We ran r2SCAN+U+rVV10 on trigonal RbAgMn₂Br₈ (space group P3̄) and found that its shortest Mn–Br distance is 2.44 angstrom, its shortest Ag–Br distance is 2.68 angstrom and its shortest Rb–Br distance is 3.72 angstrom.
We ran DFT-r2SCAN on Ca2Pt3Sb (space group R-3m) and found that its shortest Pt–Sb distance is 2.71 angstrom and its shortest Ca–Pt distance is 3.19 angstrom.